Computed values

| formula | space group | case | functional | remark | result | experiment |
|---|---|---|---|---|---|---|
| TlInClBr | P4mm | - | PBE0@PBE | - | calculated band gap 3.02 eV | - |
| Ga<sub>2</sub>TeSe | P6<sub>3</sub>mc, hexagonal | 2D form, number of layers: 2 | PBE+D3(BJ) | doubtful | electron affinity 3.87 eV | - |
| Sb<sub>4</sub>Se<sub>3</sub>Te<sub>3</sub> | P-1, triclinic | Sn atom occupying a Sb lattice site (next to 2 Se and 4 Te), substituted fraction x = 1/12 | PBE+D3(BJ) | - | substitution energy -0.25 eV | - |
| CsCNO (100) surface | Pnma, orthorhombic | 11.7 Å slab | GGA-PBE | - | ionization energy 5.80 eV | - |
| Al<sub>8</sub>Se<sub>5</sub>S<sub>3</sub> | P3m1, trigonal | neutral Al monovacancy (site 5 of 8), supercell of 48 atoms | PBE+D3(BJ) | - | mean outward shift of the defect site's first shell of neighbours -0.673 Å; largest shift of a host atom 1.240 Å | - |
| MgZnO<sub>2</sub> | P-6m2, hexagonal | Cl atom occupying an O lattice site (next to 3 Mg and 2 Zn), substituted fraction x = 1/16 | GGA-PBE | - | substitution energy 4.07 eV | - |
| Zn<sub>3</sub>S<sub>2</sub>Se | R3m, rhombohedral | - | GGA-PBEsol | - | lattice constant a 3.850 Å; lattice constant c 28.42 Å | - |
| Cd<sub>2</sub>TeS | P-4m2, tetragonal | - | PET-OMAD-S+D3(BJ) (machine-learned potential) | - | volume 28.2 Å³ per atom | - |
| Ca2Ge | Pnma | As substituting for Ge, 12.5% As | AM05 | - | calculated widest gap near the Fermi level 0.373 eV; calculated gap between filled and empty levels 0.000 eV | - |
| 2H-CuGaO<sub>2</sub> (11-20) surface | - | 7.6 Å slab | SevenNet-l3i5 (machine-learned potential) | - | surface energy 0.85 J/m² | - |
| MoGeSi (100) surface | Pmn2<sub>1</sub>, orthorhombic | 5.1 Å slab | LDA | doubtful: it includes the strain energy of another functional's geometry | surface energy 2.36 J/m² | - |
| WMoSi<sub>4</sub> | Cmme, orthorhombic | - | GGA-PBEsol | - | lattice constant a 4.526 Å; lattice constant b 7.827 Å; lattice constant c 9.056 Å; density 8.120 g/cm³; mean distance to the nearest neighbour 2.591 Å; shortest distance between two atoms 2.583 Å | - |
| hexagonal CdSe (11-20) surface | - | 4.3 Å slab | PBE0@PBE | - | electron affinity 3.17 eV | CdSe (hexagonal, P63mc): electron affinity 4.95 eV |
| SnSi<sub>2</sub>Ge | Fmm2, orthorhombic | - | GGA-PBEsol | - | volume 25.3 Å³ per atom | - |
| NaLi3H8N4 | I-4 | neutral Li vacancy (6-fold site), 32-atom cell | GGA-PBEsol | - | mean outward shift of the defect site's first shell of neighbours 0.026 Å; largest shift of a host atom 0.538 Å | - |
| BPS<sub>4</sub> | I222, orthorhombic | neutral P-on-S antisite, (001) biaxial strain ε = +2.4%, 36-atom cell, relative to the pure elements | rev-vdW-DF2 | - | formation energy 1.83 eV | - |
| GeSi<sub>2</sub>N<sub>4</sub> | I-42d, tetragonal | neutral Ge-on-Si antisite, supercell of 28 atoms | GGA-PBE | - | calculated widest gap near the Fermi level 2.960 eV; calculated gap between filled and empty levels 2.960 eV | - |
| GeSi<sub>5</sub> | P3m1, trigonal | neutral Si monovacancy (site 4 of 5), supercell size: 24 atoms, chemical potential limit: Ge-rich | GGA-PBEsol | - | formation energy 3.14 eV | - |
| MgSnAs<sub>2</sub> (11-20) surface | R3m, rhombohedral | 8.7 Å slab | GGA-PBE | - | calculated smallest direct gap 0.565 eV | - |
| SnGeSi<sub>2</sub>O<sub>8</sub> | Cmm2, orthorhombic | - | MACE-MPA-0 (machine-learned potential) | - | formation energy -2.21 eV per atom | - |
| CoNi<sub>2</sub>Si<sub>6</sub> (100) surface | Immm, orthorhombic | 3.8 Å slab | PW91 | doubtful: it includes the strain energy of another functional's geometry | surface energy 1.40 J/m² | - |
| HgS | P3<sub>2</sub>21, trigonal | Sb atom occupying a S lattice site, substituted fraction x = 1/12 | HSE06@PBE | - | calculated gap between filled and empty levels 0.866 eV; net spin moment of the cell 1 μB; largest spin moment on one atom 0.256 μB | - |
| wolframite InTaO4 | P2/c | (001) surface, 10.3 Å film | HSE06@PBE | - | electron affinity 3.52 eV | - |
| BiSbTe<sub>3</sub> | Immm, orthorhombic | - | GGA-PBE | - | calculated band gap 0.00 eV | - |